{"formula": "ordered In0.5Ga0.5N", "sg": "P3m1", "case": "Si at the Ga position (SiGa), 1 in every 9 substituted", "xc": "PBE", "lattice constant a [Å]": 3.389, "lattice constant c [Å]": 5.568, "mean distance from the doped site to its 4 nearest neighbours [Å]": 1.828, "change in volume per atom [%]": -0.425}
{"formula": "rock-salt cesium fluoride", "case": "(110) face, 6.3 Å thick film", "xc": "LDA", "ionization energy [eV]": 5.32}
{"formula": "L10 NiFe", "sg": "P4/mmm", "expt.": "Fe0.5Ni0.5 (alloy, Fm-3m): ordered moment = 2.54 μB (single crystal, for Fe, 300 K, disordered, neutron scattering)", "xc": "PBEsol", "density of states within about 0.2 eV of the Fermi level [states/eV per atom]": 0.642, "mean Fermi velocity [10⁵ m/s]": 4.632, "spin polarisation near the Fermi level [%]": -42.68, "largest spin moment on one atom [μB]": 2.647}
{"formula": "rock-salt zirconium mononitride", "case": "(110) face, 11.3 Å thick film", "xc": "LDA (VWN)", "remark": "doubtful: it includes the strain energy of another functional's geometry", "surface energy [J/m2]": 3.09}